Computed values

orthorhombic Pd(IO3)2 in Pbca | vdW-DF2 | formation enthalpy -0.39 eV atom⁻¹
alpha-CoI2 | optB86b-vdW | Co spin moment 1.17 Bohr magnetons